## hexagonal CuCmO2 [P63/mmc]
r2SCAN+U results
cell volume per atom: 16.9 Å^3/atom

## rhombohedral CuBeAlO3 [R3m]
r²SCAN results
cell volume per atom: 8.8 Å^3/atom